Computed values

Crystal  Case  Theory  Remark  ε(0/-1) − E_VBM, 4H-SiC [eV]
near-interfacial C_i defect in the SiO2-on-4H-SiC(1-100) structure  1.1 Å into the amorphous SiO2 from interface 1, bonded to 1 C + 1 O at charge +2, bonded to 1 O + 2 Si at charge -2  r²SCAN  one site in one model; includes a wider rearrangement of the stack; the same calculation in HSE06 missed its lab check  2.04